Calculated properties

When Sr2Pt4GaAl3 in C222 is calculated with MS0, the near-Fermi-level density of states (DOS, window half-width ≈ 0.4 eV) is 0.464 states/eV per atom.
When Cl substituting for S (site 1 of 3) in NbW3S3Se5 in P3m1 (1 in 9) is calculated with r2SCAN+D3(BJ), the near-Fermi-level density of states (DOS, window half-width ≈ 0.4 eV) is 0.302 states/eV per atom.
We ran DFT-r2SCAN on the point defect V(Ba) (q = 0) in hexagonal close-packed Ba (36-site supercell) and found that its near-Fermi-level density of states (DOS, window half-width ≈ 0.4 eV) is 1.768 states/eV per atom.
We ran DFT-r2SCAN on BaZn3Ga4 in P4/mmm, no. 123 (remark: doubtful) and found that its near-Fermi-level density of states (DOS, window half-width ≈ 0.4 eV) is 0.352 states/eV per atom.
When Ta2Ir6B in Fm-3m is calculated with DFT-r2SCAN, the near-Fermi-level density of states (DOS, window half-width ≈ 0.4 eV) is 0.496 states/eV per atom.
When La2Ir2RhHg in C2/m, no. 12 is calculated with DFT-PBEsol, the near-Fermi-level density of states (DOS, window half-width ≈ 0.4 eV) is 0.701 states/eV per atom, the frequency of the highest optical mode at Γ in the computed cell is 227.6 cm-1 and the mixing energy relative to La2Rh3Hg and La2Ir3Hg in the R-3m structure is -2.047 meV per atom.
When a neutral C vacancy (next to 6 Zr) in ScZrSnC in P-3m1 (32-atom cell) is calculated with DFT-r2SCAN, the near-Fermi-level density of states (DOS, window half-width ≈ 0.4 eV) is 0.437 states/eV per atom.
We ran HISS on the point defect Ga(i) (q = 0) in Y2Pt3PdGa2 in P3m1, no. 156 (32-site supercell) and found that its near-Fermi-level density of states (DOS, window half-width ≈ 0.4 eV) is 0.365 states/eV per atom.